r2SCAN shifted to the HSE06 gap run on K2Ca2WO6 (C2/m) finished: photon energy at which the direct absorption coefficient reaches 1 μm⁻¹ = 5.28 eV, calculated blueshift of the absorption onset from the bandgap = 0.34 eV, photon energy at which the direct absorption coefficient reaches 10 μm⁻¹ = 5.47 eV, optical absorption coefficient for vertical transitions at a wavelength of 589 nm = 0.00 per μm, limiting efficiency of a 0.5-micrometre-thick solar cell based on the direct absorption spectrum = 0.0 %
DFT-r2SCAN run on SrVO2(SeO3)F (Pbca) finished: E_f = -2.4 eV/atom
r2SCAN+U run on Sr2CeTi2O7 (I4/mmm) finished: Ti NQCC (absolute value) = 15.9 MHz, highest-frequency Ti NQR line = 3.34 MHz
r2SCAN+rVV10 run on Sc3Te4 (Cmmm) finished: DOS at the Fermi level (SOC included) = 0.34 per eV per atom
DFT-r2SCAN run on HfFePt2 (P4/mmm) finished: Fe–Pt nearest-neighbor distance = 2.79 Å, Hf–Pt nearest-neighbor distance = 2.79 Å
r2SCAN+rVV10 run on Tb4OsCl4 (C2/c) finished: Tb 5d orbital occupancy per atom = 1.9, Tb 5d-band center vs. VBM (occupied states) = -2.70 eV, Os 5d orbital occupancy per atom = 6.9, Os 5d-band center vs. VBM (occupied states) = -2.42 eV, Cl 3p orbital occupancy per atom = 5.4, Cl 3p-band center vs. VBM (occupied states) = -6.38 eV
r2SCAN+U run on CoCrO4·H2O (C2/c) finished: E_f = -1.4 eV/atom
DFT-r2SCAN run on BaPtSbO6 (P312) finished: avg. Bader vol. (Ba) = 26.2 Å^3, avg. Bader vol. (Pt) = 12.1 Å^3, avg. Bader vol. (Sb) = 9.3 Å^3, avg. Bader vol. (O) = 15.4 Å^3